| formula | space group | system | theory | remark | result |
|---|---|---|---|---|---|
| Al2BAs3 | I-4m2 | (100) slab, 5.6 Å film | SCAN+rVV10 | doubtful: it includes the strain energy of another functional's geometry | surface energy σ 1.02 J/m² |
| Ti6Co7 | R-3m | - | PBEsol+DMFT | - | maximum long-time d-shell magnetic moment in the paramagnetic phase 0.300 μB; maximum short-time (τ = 0) d-shell moment 1.652 μB; quasiparticle mass enhancement 1.409 |
| Li2ThBr6 | P-31m | - | MACE-MPA-0+D3(BJ) (machine-learned potential) | - | frequency of the lowest Γ-point optical mode (negative values denote imaginary frequencies) 50.19 cm⁻¹ |
| RbFeO6I | P312 | - | vdW-DF-cx | - | highest spin moment of any atom 1.692 μB |
| MnFe4 | R-3m | - | HSE | - | near-Fermi-level density of states (DOS, window half-width ≈ 0.2 eV) 0.327 states/eV per atom; spin polarisation near the Fermi level -42.12 %; highest spin moment of any atom 3.541 μB |
| NiMoO4 | Cmcm | (110) surface, 9.4 Å film | HISS | - | magnetic moment 0.33 μB/atom |
| SrPd2In | P6_3/mmc | (10-10) slab, 7.9 Å film | GAM | doubtful: it includes the strain energy of another functional's geometry | surface energy σ 0.78 J/m² |
| Hf2Ti4In3 | C2/m | - | GGA-PBEsol | without LO-TO splitting | ω_max(Γ) 253 cm⁻¹ |
| GeSi3C3Sn | C2 | neutral C-site vacancy (site 4 of 4), 32-atom cell, from the pure elements | PET-MAD-S 1.6 (machine-learned potential) | - | formation enthalpy 2.43 eV |
| Zr2Fe3Si | P6_3/mmc | - | MACE-MPA-0 (machine-learned potential) | - | atomic volume 14.4 Å^3/atom |
| CuAl2O4 spinel | - | - | HSE | - | net magnetic moment of the simulation cell (spin only) 8 μB; highest spin moment of any atom 0.825 μB |
| In7GaP6As2 | P3m1 | - | r²SCAN | - | length of lattice vector a 4.162 Å; c-axis length 27.43 Å |